DFT results

According to r2SCAN+rVV10, Cu1 In1 Mg2 Se4 in Cm has a density of 4.48 g/cm³, an energy above competing phases of 45 meV/atom and a cohesive energy of 3.61 eV/atom. According to HSE06, Mg1 Ni4 O8 in R-3m has a calculated band gap of 1.98 eV. According to r2SCAN, ErPdSn in P-62m (remark: 4f moments left out) has a net moment of 0.00 μB/atom. According to r2SCAN, the (103) face of Ac1 Ga3 Ni1 in I4mm (no spin) has a surface energy of 1.16 J/m2. At the r2SCAN+rVV10 level, Ag1 Cd2 In1 S4 in Cm shows a bulk modulus of 59 GPa. According to r2SCAN, the (201) face of Ge1 P1 V6 in Pm-3 has a surface energy of 2.49 J/m2. According to r2SCAN+rVV10, MnC4N4H20Te2 in P-1 has an energy of formation of -0.25 eV/atom. According to r2SCAN, Be15 Ni2 Ti2 in R-3m has a bulk modulus of 141 GPa. According to AMSET (on r2SCAN's bands), Sr2Sn in Pnma has a mobility of electrons in the cell of 144.2 cm²/(V s) and a mobility of holes in the cell of 40.4 cm²/(V s). According to HSE06, As3 Ca3 Ga1 in Pnma has a calculated band gap of 1.00 eV. At the r2SCAN level, MnRhBe2 in Fm-3m shows a calculated band gap of 0.00 eV. According to r2SCAN+rVV10, Sn3S4 in C2/m has an energy of formation of -0.43 eV/atom. At the r2SCAN+rVV10 level, Tl4SI2 in Pbam shows a calculated band gap of 1.23 eV. According to r2SCAN, the (100) surface of B2 RuAl in Pm-3m has a surface energy of 2.80 J/m2. At the r2SCAN+rVV10 level, the (30-2) face of Cl2 Ge1 I2 in C2/c (remark: perhaps lowered by a distortion) shows a surface energy of 0.10 J/m2. At the r2SCAN level, Ba1 Ir1 O3 in C2/c shows an energy of formation of -1.79 eV/atom.